Computed values

S substituting for Se in a sheet of CrSeBr (1 in 12) was studied in r²SCAN+rVV10, where its electron affinity equals 5.7 eV. Within rev-vdW-DF2, a freestanding sheet of ordered Hf0.6Zr0.4SSe (space group Cm) (1 layer) is found to have an electron affinity of 5.3 eV.